Crystal & Space group & Case & Theory & Remark & Result \\
\hline
Sr$_2$RhNi$_3$Sb$_4$ & C222, #21 & cobalt substitutional on nickel (4-fold site), 1 of 9 replaced & HSE06 & - & near-Fermi-level density of states (DOS, window half-width ≈ 0.4 eV) 0.370 states/eV per atom; near-E$_F$ spin polarization 5.10 %; net spin magnetic moment per cell 3.863 μB; largest on-site spin moment 1.968 μB \\
Sn$_3$WSe$_8$ & P-3m1, #164 & - & rVV10 & - & near-Fermi-level density of states (DOS, window half-width ≈ 0.4 eV) 0.547 states/eV per atom \\
Sc$_5$Te$_3$ & P6$_3$/mcm, #193 & zirconium substitutional on scandium (8-fold site), dopant: Zr, 5% & r2SCAN & - & near-Fermi-level density of states (DOS, window half-width ≈ 0.4 eV) 0.795 states/eV per atom \\
Ni$_4$AgIn & F-43m, #216 & palladium substitutional on silver, 1 of 4 replaced & r2SCAN & not the ground state; doubtful & near-Fermi-level density of states (DOS, window half-width ≈ 0.4 eV) 0.990 states/eV per atom \\
Ca$_2$Ru$_2$O$_7$ & Imma, #74 & iron substitutional on ruthenium (site 1 of 2), 1 of 8 replaced & PBEsol & - & near-Fermi-level density of states (DOS, window half-width ≈ 0.4 eV) 0.497 states/eV per atom; near-E$_F$ spin polarization -2.45 %; net spin magnetic moment per cell 3.814 μB; largest on-site spin moment 2.153 μB \\
Ti4AlCN2 & P63/mmc & - & HISS & - & near-Fermi-level density of states (DOS, window half-width ≈ 0.4 eV) 0.271 states/eV per atom \\
Zr2NiSi3 & Fmmm & - & r2SCAN & - & near-Fermi-level density of states (DOS, window half-width ≈ 0.4 eV) 0.260 states/eV per atom \\
MgRh$_3$B & Amm2, #38 & - & HSE06 & - & near-Fermi-level density of states (DOS, window half-width ≈ 0.4 eV) 0.516 states/eV per atom \\
Zr3VSe8 & R-3m & - & vdW-DF & - & near-Fermi-level density of states (DOS, window half-width ≈ 0.4 eV) 0.400 states/eV per atom; near-E$_F$ spin polarization 70.39 %; largest on-site spin moment 1.501 μB \\
La2Pd3Zn4Al & P-4m2 & neutral He interstitial, 30-atom cell & r2SCAN & - & near-Fermi-level density of states (DOS, window half-width ≈ 0.4 eV) 0.490 states/eV per atom \\
Ba$_2$AgCu & R3m, #160 & neutral silver vacancy, periodic cell with 28 atoms & PBEsol & - & near-Fermi-level density of states (DOS, window half-width ≈ 0.4 eV) 0.796 states/eV per atom \\
Hf$_5$Ti$_2$C$_7$ & C2/m, #12 & phosphorus substitutional on carbon (site 2 of 4), 1 of 21 replaced & HSE12s & - & near-Fermi-level density of states (DOS, window half-width ≈ 0.4 eV) 0.098 states/eV per atom \\
Y7Au2Te2 & Imm2 & Cl substituting for Te (8-fold site), 1 in 6 & r2SCAN & - & near-Fermi-level density of states (DOS, window half-width ≈ 0.4 eV) 0.852 states/eV per atom \\
Nb$_4$AlC$_2$As & P-6m2, #187 & neutral arsenic vacancy, periodic cell with 32 atoms & vdW-DF3-opt1 & - & near-Fermi-level density of states (DOS, window half-width ≈ 0.4 eV) 0.425 states/eV per atom \\
Ga2NAs & Cm & neutral Ga vacancy (next to 2 N), 32-atom cell & r2SCAN & - & near-Fermi-level density of states (DOS, window half-width ≈ 0.4 eV) 0.137 states/eV per atom \\
TiAu$_4$ & I4/m, #87 & - & optB88-vdW & - & near-Fermi-level density of states (DOS, window half-width ≈ 0.4 eV) 0.783 states/eV per atom \\